Computed values

Task: estimate the r2SCAN result for Hf6O [P-31m].
Answer: unscreened plasma energy of free electrons 3.14 eV, least unscreened plasma energy over polarisations 2.54 eV, lowest plasmon 9.32 eV, sunlight absorbed by an opaque piece 45 %, daylight through a 10 nm film 20 % and width of hyperbolic range 0.00 eV

Q: What does r2SCAN give for Rh2IrIn4 [R-3m]?
A: The unscreened plasma energy of free electrons is 4.89 eV, the least unscreened plasma energy over polarisations is 3.79 eV, the lowest plasmon is 12.44 eV, the plasmonic quality −ε1/ε2 at 633 nm is 0.27, the sunlight absorbed by an opaque piece is 44 % and the daylight through a 10 nm film is 34 %.

Task: estimate the r2SCAN result for LaMg5Ag4 [P4/mmm].
Answer: unscreened plasma energy of free electrons 5.65 eV, least unscreened plasma energy over polarisations 4.13 eV, lowest plasmon 8.97 eV, plasmonic quality −ε1/ε2 at 633 nm 1.0, sunlight absorbed by an opaque piece 22 % and daylight through a 10 nm film 23 %

Task: estimate the r2SCAN result for HfTa5Nb6 [Immm].
Answer: unscreened plasma energy of free electrons 6.63 eV, least unscreened plasma energy over polarisations 5.97 eV, lowest plasmon 13.80 eV, plasmonic quality −ε1/ε2 at 633 nm 0.59, sunlight absorbed by an opaque piece 31 % and daylight through a 10 nm film 37 %

Task: estimate the r2SCAN result for Ca6Mg2Ir [Fm-3m].
Answer: unscreened plasma energy of free electrons 3.39 eV, lowest plasmon 9.64 eV, plasmonic quality −ε1/ε2 at 633 nm 1.5, sunlight absorbed by an opaque piece 29 %, daylight through a 10 nm film 56 % and mean interband ε2 from 800 to 2500 nm 32

Q: What does r2SCAN give for Sr3Ru4Ge4 [I-43m]?
A: The unscreened plasma energy of free electrons is 1.95 eV, the lowest plasmon is 13.61 eV, the sunlight absorbed by an opaque piece is 49 %, the daylight through a 10 nm film is 40 % and the mean interband ε2 from 800 to 2500 nm is 35.

Task: estimate the r2SCAN result for ScIrAs [P-62m].
Answer: unscreened plasma energy of free electrons 2.65 eV, least unscreened plasma energy over polarisations 1.67 eV, lowest plasmon 20.36 eV, sunlight absorbed by an opaque piece 51 %, daylight through a 10 nm film 29 % and width of hyperbolic range 0.00 eV

Q: What does r2SCAN+rVV10 give for AuSn4As3 [R3m]?
A: The unscreened plasma energy of free electrons is 2.65 eV, the least unscreened plasma energy over polarisations is 1.19 eV, the lowest plasmon is 13.15 eV, the interband onset is 0.30 eV, the sunlight absorbed by an opaque piece is 58 % and the daylight through a 10 nm film is 34 %.

Task: estimate the r2SCAN result for PdIn8Sn2 [C2/m].
Answer: unscreened plasma energy of free electrons 5.90 eV, least unscreened plasma energy over polarisations 4.84 eV, lowest plasmon 11.72 eV, plasmonic quality −ε1/ε2 at 633 nm 1.1, sunlight absorbed by an opaque piece 19 % and daylight through a 10 nm film 14 %

Q: What does r2SCAN give for Ca2ScMgO [P4/mmm]?
A: The unscreened plasma energy of free electrons is 2.82 eV, the least unscreened plasma energy over polarisations is 2.36 eV, the lowest plasmon is 8.09 eV, the plasmonic quality −ε1/ε2 at 633 nm is 0.12, the sunlight absorbed by an opaque piece is 50 % and the daylight through a 10 nm film is 43 %.

Q: What does r2SCAN give for MnAu4 [Immm]?
A: The unscreened plasma energy of free electrons is 6.94 eV, the least unscreened plasma energy over polarisations is 6.71 eV, the plasmonic quality −ε1/ε2 at 633 nm is 0.27, the sunlight absorbed by an opaque piece is 33 %, the daylight through a 10 nm film is 33 % and the width of hyperbolic range is 0.00 eV.

Task: estimate the r2SCAN result for Sc2GaBi [Cmcm].
Answer: unscreened plasma energy of free electrons 2.34 eV, least unscreened plasma energy over polarisations 1.56 eV, lowest plasmon 14.54 eV, sunlight absorbed by an opaque piece 52 %, daylight through a 10 nm film 27 % and width of hyperbolic range 0.00 eV